Simulation summary

## tetragonal SeSn (P4/nmm)
vdW-DF-cx results
net moment: 0.0 μB/atom

## LiVI3 (R3c)
DFT (r2SCAN) results
net moment: 0.6 μB/atom

## FePO4 (C2221)
r²SCAN+U results
net moment: 0.0 μB/atom

## half-Heusler RhSbTh
DFT (r2SCAN) results
net moment: 0.0 μB/atom

## tetragonal F₂Pb (P4₁2₁2)
DFT-PBE results
net moment: 0.0 μB/atom

## tetragonal BLi₂MnN₄ (I-4)
DFT-PBE results
net moment: 0.0 μB/atom

## BaCaCl4 (P2/c)
r²SCAN+rVV10 results
net moment: 0.0 μB/atom

## orthorhombic Li₅Sn (Immm)
DFT (r2SCAN) results
net moment: 0.0 μB/atom

## monoclinic Co₃Li₂MnO₆ (C2/m)
r²SCAN+U results
net moment: 1.0 μB/atom

## tetragonal AsGeIr₂Sr (P4/nmm)
DFT (r2SCAN) results
net moment: 0.0 μB/atom

## orthorhombic I₂SeTeW₂ (Imm2)
DFT (r2SCAN) results
net moment: 0.0 μB/atom

## cubic Au₃Bi₄Pr₃ (I-43d)
DFT-PBE results
remark: 4f moments left out
net moment: 0.0 μB/atom